Calculated properties

crystal, space group, theory, result
Ta2VFe5B2, "P4/mbm, #127", r2SCAN, net magnetic moment 0.03 μB per atom
Sr2(CN2)BrCl, "Cm, #8", r2SCAN shifted to the HSE06 gap, onset of direct absorption at 1 per μm 5.93 eV; theoretical onset above band gap 0.58 eV; onset of direct absorption at 10 per μm 5.99 eV; direct absorption at 589 nm 0.00 per μm; efficiency of an ideal solar cell 0.5 μm thick by direct absorption 0.0 %
HfMnP, "Pnma, #62", r2SCAN, mean Bader basin volume (Hf) 13.2 Å³; mean Bader basin volume (Mn) 11.9 Å³; mean Bader basin volume (P) 17.9 Å³
Sc11Sb3O24, "P1, #1", r2SCAN shifted to the HSE06 gap, onset of direct absorption at 1 per μm 4.80 eV; theoretical onset above band gap 0.08 eV; onset of direct absorption at 10 per μm 6.07 eV; direct absorption at 589 nm 0.00 per μm; efficiency of an ideal solar cell 0.5 μm thick by direct absorption 0.0 %
Ba3Lu2UO9, "P-3m1, #164", r2SCAN, distance to the next valence band 0.00 eV
Pb8O3(B2O5)(BO3)2, Aea2, r2SCAN, distance to the next valence band 0.00 eV
Sc3Rh2Ir, "P-3m1, #164", r2SCAN, volume 16.6 Å³ per atom
CdCr2(P2O7)2, P-1, r2SCAN+U, net magnetic moment 0.29 μB per atom
BaLaAl4, F-43m, r2SCAN, wavelength (dip in reflectance) 410 nm; reflectance (dip in reflectance) 54 %
Pb2MgPuO8, "Cmmm, #65", r2SCAN, volume 13.6 Å³ per atom
Na2Cr2PaS6, C2/m, r2SCAN, magnetisation 0.35 T; spin polarisation at Fermi level 100 %
C14H16N2O6S2, "P21/c, #14", r2SCAN+rVV10, hole mass (along b) 6.5 m_e; hole mass (at 15° from a) 17 m_e; hole mass (at 15° from the normal to the ab plane) 49 m_e